[PBEsol] Ta5WNb6 (space group Immm): lowest zone-center optical phonon frequency (negative if imaginary) = 95.84 cm-1
[r2SCAN] Sn4SbAs2 (space group P1): D(E) averaged from about 0.4 eV below to about 0.4 eV above E_F = 0.326 states/eV per atom
[HSE06@PBE] Ga2AlP3 (space group Cm), at 4 GPa: calculated band-gap energy = 2.20 eV
[HSE06] wurtzite-derived Mg2SbN3 (space group Cmc2_1): calculated minimum vertical band gap = 2.753 eV
[r2SCAN] YbPt (space group Pm-3m), (111) biaxial strain, ε = -1.2%: calculated band-gap energy = 0.00 eV
[LDA] CsLi2Br3 (space group P-4m2): m_e* = 0.33 m₀
[HSE06] GdAg2In (space group Pm-3m): D(E) averaged from about 0.4 eV below to about 0.4 eV above E_F = 0.438 states/eV per atom, DOS spin polarization near E_F = 33.49 %, maximum local spin moment = 7.599 μ_B
[HSE06] L12 FePd3 (space group Pm-3m), -1.6% uniaxial strain along [110]: net spin moment = 1.14 μ_B/atom; vs experiment: unstrained FePd3 (Cu3Au type, Pm-3m): saturation moment per atom 1.06 μB (300 K)
[HSE06] BaSc2Al2O7 (space group P6_3/m), at p = 4.5 GPa: bulk modulus B_0 = 161 GPa
[rVV10] Hf3Mo2Se9Te (space group P3m1): volume = 24.4 Å³/atom
[r2SCAN] Y5ScNi2Zn4 (space group C2/m), (001) in-plane biaxial strain of +3%, no out-of-plane cell relaxation: D(E) averaged from about 0.4 eV below to about 0.4 eV above E_F = 0.670 states/eV per atom, ΔE vs. the undeformed cell = 18.61 meV per atom, average of the two in-plane principal stresses (tension taken as positive) = 4.492 GPa
[rVV10] C6H15N3O7 (space group P2_1), at p = 0.5 GPa: calculated minimum vertical band gap = 3.571 eV
[HSE06] A15 V3Au, under uniaxial strain of -2% in the [110] direction: calculated band-gap energy = 0.00 eV; vs experiment: unstrained V3Au (A15, Pm-3n): band gap 0 eV (a metal, no gap)
[PBEsol] Zr6GaP2 (space group P-62m), +1.5% biaxial strain in the (0001) plane: volume = 19.1 Å³/atom
[WC] Sc3O (space group P6_322), (0001) biaxial strain, ε = +1.5%: D(E) averaged from about 0.2 eV below to about 0.2 eV above E_F = 1.425 states/eV per atom
[HSE06] ZnSnSCl2 (space group Cmcm), +0.8% uniaxial strain along [001]: calculated minimum vertical band gap = 3.438 eV